Calculated properties

crystal & system & theory & result \\
\hline
gas-phase reaction CH3CH2SH + SiH(NH2)3 → H2 + Si(NH2)3(SCH2CH3) & second reactant: a molecular model of a hydride on nitride; surface modeled: silicon nitride & ωB97X-D3(BJ) & H-S distance (reacting bond in the first reactant) 1.34 Å; H-S Mayer bond order (reacting bond in the first reactant) 0.97; Si-H distance (reacting bond in the second reactant) 1.49 Å; Si-H Mayer bond order (reacting bond in the second reactant) 0.95; Hirshfeld charge on the Si in the second reactant 0.42 e \\
transition state for CH$_{3}$CH$_{2}$SH + Si(NH$_{2}$)(OSiH$_{3}$)$_{3}$ → NH$_{3}$ + Si(OSiH$_{3}$)$_{3}$(SCH$_{2}$CH$_{3}$) in the gas phase & singlet path; second reactant: a molecular model of an amino group on oxide; surface modeled: silicon oxynitride & ωB97X-D3(BJ) & H-S distance (breaking bond) 2.04 Å; H-S Mayer bond order (breaking bond) 0.25; Si-N distance (breaking bond) 1.85 Å; Si-N Mayer bond order (breaking bond) 0.86; H-N distance (forming bond) 1.07 Å; H-N Mayer bond order (forming bond) 0.79 \\
gas-phase reaction CH3CH2SH + SiH(OSiH3)3 → H2 + Si(OSiH3)3(SCH2CH3) & second reactant: a molecular model of a hydride; surface modeled: silica & ωB97X-D3(BJ) & H-S distance (reacting bond in the first reactant) 1.34 Å; H-S Mayer bond order (reacting bond in the first reactant) 0.97; Si-H distance (reacting bond in the second reactant) 1.47 Å; Si-H Mayer bond order (reacting bond in the second reactant) 0.97; Hirshfeld charge on the Si at the reaction site in the second reactant 0.56 e \\